According to PBEsol on r²SCAN+rVV10 geometries, the perovskite compound KNbO<sub>3</sub> ((001) epilayer, +2% equibiaxial strain, Amm2, pseudocubic axes chosen so that a ≤ b) (remark: not checked against measurements) has a mean Born effective charge of K along a of 1.19 e, a mean Born effective charge of K along b of 1.19 e, a mean Born effective charge of K along c of 1.15 e, a mean Born effective charge of Nb along a of 6.91 e, a mean Born effective charge of Nb along b of 6.91 e and a mean Born effective charge of Nb along c of 8.67 e.